Computed values

Crystal	Case	Method	Remark	Transition-state energy relative to the isolated neutral dangling bond and gas-phase HF [eV]
undercoordinated As atom with a dangling bond and back bonds to two Ga and one In near the interface between Al2O3 and (110) In0.5Ga0.5As	1.0 Å into the In0.5Ga0.5As from interface 1, the upper (110) face of In0.5Ga0.5As against Al2O3, total charge 0, reaction: among the atoms of As• + HF, a step that breaks As-H and forms As-H	r²SCAN	one path at one site in one model; a more direct path may be much lower; not checked against measurements	0.43